Calculated properties

PBEsol predicts that Ge1 Si1 W1 [I4mm] (remark: without LO-TO splitting) has a highest Γ-point phonon frequency of 373 cm-1.